Compound  Space group  Method  Result
orthorhombic UMg₂TeO₈  #65  r²SCAN  Te–O nearest-neighbor distance 1.86 angstrom; U–O nearest-neighbor distance 1.92 angstrom; Mg–O nearest-neighbor distance 2.03 angstrom
monoclinic Ag₄Mg₂Ca₃  #12  r²SCAN  Mg–Ag nearest-neighbor distance 2.76 angstrom; Ca–Ag nearest-neighbor distance 3.08 angstrom